LaBaNO in Pca2_1 by r2SCAN+D4 (remark: doubtful: it includes the strain energy of another functional's geometry) => formation energy from the elements -2.2 eV/atom
Nb3TeS5 in P31m, at the lattice parameters of Zr3TeS5 by HSE06+D3(BJ) => density of electronic states g(E) within roughly 0.2 eV on either side of the Fermi level 0.437 states/eV per atom
Mg2SrP2O8 in R-3 by MACE-MPA-0 (machine-learned potential) => elastic constant C44 38.71 GPa, ν (Hill average) 0.216, polycrystalline longitudinal sound velocity 5.953 km s⁻¹, polycrystalline transverse sound velocity 3.584 km s⁻¹, Debye temperature derived from elastic moduli 517.8 K
Y2TaCo2 in Immm, +1.5% biaxial strain in the (001) plane by DFT-r2SCAN => volume 19 Å³ per atom